First-principles data

* outward hopping of C at the Si termination of Mo$_{3}$Si(110), 1.5 C atoms/nm², from its most stable site up to 2.15 Å deep to that on the surface: RPBE on rescaled rev-vdW-DF2 geometries (remark: not checked against measurements) ZPE-uncorrected overall barrier 0.55 eV
* a-SiOₓ (x = 1.5, Si$_{44}$O$_{66}$ model), reaction Si-O + HF → Si-F + H-O of one molecule with one Si-O bond, at one 1.64 Å bond picked as typical, with the attacked Si bonded to 4 O, and the leaving O to 2 Si at an angle of 124° to the bond: r2SCAN+rVV10 (remark: this method missed its lab check on reaction energies; the glass is a bond-switching model) E(product) − E(empty glass) − E(free molecule) 0.22 eV
* 4H-carborundum (#186), point defect Ga$_{\mathrm{C}}$, 4H polytype, hexagonal (h) C site, charge +1, 2 unpaired electrons, no free-carrier scattering, 1e20 defects/cm³, averaged over directions: PBEsol (partly with r2SCAN force constants) + T-matrix and Boltzmann transport (remark: the same calculation in r2SCAN missed its lab check on dopants that give free carriers; the defect's scattering is probably a little low; leaves out scattering by the defect's spin or reorientation; from a small supercell, whose images affect the defect strongly; sensitive to a small gap between the defect's levels) lattice thermal conductivity κ$_{L}$ at room temperature including only the force-constant perturbation of the defect 154 W/(m·K)
* isolated Mo adatom at a close-packed step edge of Rh(100): PBEsol (remark: the same calculation in r2SCAN+rVV10 missed its lab check on metal adatoms) step-foot adsorption energy, E$_{ads}$ = E(slab+atom) − E(slab) − E(atom) -7.031 eV
* adsorbate-free Mo(110), surface Mo atom (bonded to 10 Mo, and to Cl and Si of the adsorbate; 0.1 Å above the adsorbate-free surface's top heavy atom) beside intact adsorbed SiH2Cl2, coverage 0.89 per nm²: PBEsol ΔSCF on r2SCAN+rVV10 geometries (remark: its lab check passed, but had no case like this; at best metastable, as a reacted form is lower) Mo 3d5/2 core-electron binding energy (CEBE) from E$_{F}$ on a scale anchored to one measured line 227.79 eV, ΔE$_{B}$(Mo 3d5/2) relative to the substrate line -0.11 eV
* EtSH adsorbed on GaN(0001), with NH2 on three in four of the top Ga atoms and NH3 on the rest, coverage 0.95 per nm², intact: HSE06-D3//r2SCAN+rVV10 (remark: not checked against measurements; the slab has an unscreened polarization field) adsorption energy, negative when adsorption is favourable -0.42 eV
* tetragonal germanium(IV) oxide, point defect V$_{\mathrm{Ge}}$, charge -3, spin 1/2, about C1 symmetry: HSE06 spin population summed over all Ge atoms -0.02 electrons, spin population summed over all O atoms 1.02 electrons
* m-hafnium(IV) oxide, point defect Zr$_{\mathrm{Hf}}$, charge -1, spin 1/2, about C1 symmetry, nucleus: Hf with 7 O at 2.04 to 2.26 Å, 3.41 Å from the atom with the most spin: DD-PBE0 on HSE06 geometries spin-up minus spin-down electron count in the atom's Voronoi cell 0.005 electrons